First-principles data

| formula | space group | system | experimental value | functional | remark | result |
|---|---|---|---|---|---|---|
| Sc2Sn2S5 | - | sheet | - | WC | - | CBM depth below vacuum 5.5 eV |
| GeTe₂ (germanium ditelluride) | P4₂/mnm | - | - | DFT (PBEsol) | - | electronic density of states near the Fermi level (within about 0.2 eV) 0.926 states/eV per atom |
| SiC (carborundum) | R3m | - | SiC (cubic, beta, F-43m): formation enthalpy = -65.3 kJ/mol (298.15 K) | DFT (PBE) | doubtful: it includes the strain energy of another functional's geometry | ΔE_f 0.5 eV/atom |
| Ge5Si3 | P3m1 | +1.5% biaxial strain in the (0001) plane | - | r2SCAN meta-GGA | without LO-TO splitting | highest optical phonon frequency at Γ 405 cm^-1 |
| ordered Mg₀.₂₅Cd₀.₂₅Zn₀.₅O | P3m1 | - | - | MACE-MPA-0 (machine-learned potential) | - | Voigt–Reuss–Hill shear modulus 32.41 GPa; isotropic Young's modulus in the Voigt–Reuss–Hill (VRH) scheme 88.55 GPa; stiffness matrix element C11 152.6 GPa; stiffness matrix element C12 85.06 GPa; stiffness matrix element C13 84.14 GPa; stiffness matrix element C33 182.0 GPa |
| ordered Zr₀.₅Ti₀.₅C | Pmmn | - | - | optB88-vdW | - | electronic density of states near the Fermi level (within about 0.2 eV) 0.149 states/eV per atom |
| MoSSe | - | ultrathin sheet | - | DFT (PBEsol) | doubtful | vacuum work function 4.5 eV |
| Pb5SSeTe3 | I4mm | +0.8% uniaxial strain along [001] | - | GFN1-xTB (tight binding) | - | strain-induced change in total energy 0.511 meV atom⁻¹; uniaxial tensile stress (negative in compression) 0.629 GPa |
| TiSi | Cmmm | at 7.5 GPa | - | DFT (PBEsol) | - | first-shell Si bond distance (max.) 2.741 Å; relative change in volume ΔV/V_0 -4.660 % |
| LaScGeI₂ | - | ultrathin sheet | - | DFT (PBE) | doubtful | VBM depth below vacuum 4.8 eV |
| In₂Al₂BAs₅ | Cm | - | - | DFT (PBEsol) | - | calculated band gap 0.3 eV |
| Sc₂InN₃ | I4/mmm | -1.5% uniaxial strain along [001] | - | DFT (PBE) | - | lowest Γ-point phonon frequency excluding acoustic modes (imaginary reported as negative) 129.9 cm^-1 |
| ZrMo₂O₈ (zirconium(IV) molybdate) | - | ultrathin sheet, +1% biaxial strain in its plane | - | HSE06@PBE | - | CBM depth below vacuum 4.9 eV |
| Re₃P | I4̄2m | - | - | r2SCAN meta-GGA | - | ΔE_f -0.1 eV/atom |
| BaTiSb2 | I4/mmm | - | - | DFT (PBE) | - | crystallographic density D_x 5.689 g/cm^3; mean distance to the closest neighbouring atom 3.078 Å; a 4.453 Å; lattice parameter c 25.24 Å; mean bond length between the Ti site and its 4 nearest neighbours 2.795 Å |
| Gd3Ni6Si2 | Im-3m | - | - | PBE+U | - | ΔE_f -0.6 eV/atom |